Q: What does SCAN give for orthorhombic Sr-Ag-Ga compound Sr2AgGa3 (space group Pmm2)?
A: The density of states within about 0.2 eV of the Fermi energy is 0.547 states/eV per atom.